| Compound | System | Method | Remark | Cu 2p3/2 binding energy (referenced to the Fermi level, calibrated to one measured line) [eV] | Cu 2p3/2 binding energy shift relative to the substrate peak [eV] | ΔBE_initial(Cu 2p3/2) vs. substrate peak [eV] | Final-state contribution to the Cu 2p3/2 core-level shift relative to the substrate peak [eV] |
|---|---|---|---|---|---|---|---|
| adsorbate-free Cu(111) | surface Cu atom (bonded to 9 Cu, and to Sb of the adsorbate; level with the adsorbate-free surface's top heavy atom; one of 2 alike) beside intact adsorbed Sb(NMe2)3, surface concentration Γ = 1.14 nm⁻² | r²SCAN ΔSCF on r²SCAN+rVV10 geometries | its lab check passed, but had no case like this | 932.78 | -0.02 | -0.14 | 0.12 |